Simulation summary

formula & system & functional & remark & result \\
\hline
Si$_{0.5}$Ge$_{0.5}$(100) fully covered by OH–Si–Ge–H dimers, with the adsorbates on alternating sides of the row & etch step (*Ge)(*GeH)(*Si)Si(OH) + HF(g) + H2O(g) → (*Ge)(*GeH)(*Si)SiF + H2O(g) + H2O(g) (HF replacing OH, with H2O as the proton's relay), at the Si that starts bonded to O at 1.66, Si at 2.36, Ge at 2.40 and Ge at 2.47 Å, whose 1.66 Å bond breaks, 1.22 nm² cell & RPBE//r2SCAN+rVV10 & not checked against measurements; one random arrangement of the alloy & co-adsorption energy of both molecules before reaction (negative if bound) -0.62 eV; reaction energy (from the separated reactants to the separated products) -0.45 eV; reaction energy (from the separated reactants to the adsorbed products, before desorption) -0.43 eV; desorption energy of both gaseous products -0.02 eV \\
the gas-phase reaction In(NHtBu)3 → In(NHtBu)2 + NHtBu & - & r2SCAN-D4//PBE0-D3(BJ) & not checked against measurements & bond dissociation enthalpy at 298 K 237.4 kJ/mol \\
second transition state in the aqueous oxidation of the Si-C bond of SiF3-CH3 (a cluster model of a low-k organosilicate) by peracetic acid & 3 further explicit waters, etchant at 1 mol/L, multistep oxidation; at this point: C-O forms, Si-C breaks and O-O breaks & B3LYP-D4/C-PCM & - & Si-C distance (bond to the leaving group) 2.018 Å; magnitude of the imaginary frequency 599 cm-1 \\
β-Ga$_{2}$O$_{3}$ (space group C2/m) doped with 1.6×10²¹ cm⁻³ Sn (4.17% substitution on the Ga sublattice) & periodic array of neutral dopants, site beside 6 O, at the undoped r2SCAN lattice, site symmetry m, no spin-orbit coupling & TASK on r2SCAN geometries & not checked against measurements & Fermi level above the conduction band edge (undoped host with as many electrons in rigid bands) 1.279 eV; density of states at the Fermi level (undoped host with as many electrons in rigid bands) 2.4e+21 per eV per cm³ \\
free pair of neutral sulfur and silver atoms & lowest electronic state found, head-on collision, by centre-of-mass energy & scalar-relativistic PBE0 & not checked against measurements & distance of closest approach (at 1 eV) 1.757 Å; distance of closest approach (at 3 eV) 1.669 Å; distance of closest approach (at 10 eV) 1.493 Å; distance of closest approach (at 30 eV) 1.273 Å; distance of closest approach (at 100 eV) 1.013 Å; distance of closest approach (at 300 eV) 0.793 Å \\
gas-phase dissociation Cu(OAc)⁻ (rearranged) → Cu⁻ + OAc & - & ωB97M-V//ωB97X-D3(BJ) & not checked against measurements & dissociation energy at 0 K 3.50 eV \\
amorphous InGaZnO4 & O atom (bonded to 2 In and 1 Ga; 3.87 Å from the defect) at interstitial H (charge +1; as a hydroxyl; nearest metals Ga at 2.4 Å, Ga at 2.5 Å, In at 2.5 Å, In at 2.6 Å and Zn at 3.3 Å) & HSE06 on r2SCAN geometries & such values missed their lab check; a learned potential made the glass & quadrupole coupling C_Q of ¹⁷O -4.28 MHz \\
free pair of neutral nitrogen and iridium atoms & lowest electronic state found, spin-unrestricted & scalar-relativistic r2SCAN & - & net number of unpaired spins (1.1 Å apart) 0.00; net number of unpaired spins (1.2 Å apart) 0.00; net number of unpaired spins (1.3 Å apart) 0.00; net number of unpaired spins (1.4 Å apart) 0.00; net number of unpaired spins (1.5 Å apart) 0.00 \\
(0001) LaF$_{3}$ & reaction La(C2H5)2* + F* + Zn(C2H5)2(g) → La(C2H5)3* + ZnF(C2H5)(g) at a top La atom (originally bonded to 9 F), 1.33 nm² cell & RPBE//r2SCAN+rVV10 & not checked against measurements; a state may be metastable & reaction energy of the ligand's uptake 2.95 eV \\
anatase (TiO$_{2}$) & point defect Zn$_{\mathrm{Ti}}$ & DFT-HSE06 & this charge state isn't settled & distance from the Zn atom to its nearest neighbour, O (charge -2) 2.02 Å; displacement of the Zn atom from the lattice site (charge -2) 0.00 Å \\
wurtzite AlN doped with 16.7% Sc on the cation sites & (0001) film at 0% biaxial strain, one quasi-random Al40Sc8N48 cell & DFT (LDA) & not checked against measurements & static permittivity perpendicular to c (at fixed strain) 8.95; static permittivity along c (at fixed strain) 11.42 \\
free pair of neutral beryllium and potassium atoms & lowest electronic state found, relative to the separate atoms & scalar-relativistic Hartree-Fock & not checked against measurements & interaction energy (1.3 Å apart) 11.42 eV; interaction energy (1.4 Å apart) 8.600 eV; interaction energy (1.5 Å apart) 6.727 eV; interaction energy (1.6 Å apart) 5.439 eV; interaction energy (1.8 Å apart) 3.823 eV; interaction energy (2 Å apart) 2.813 eV \\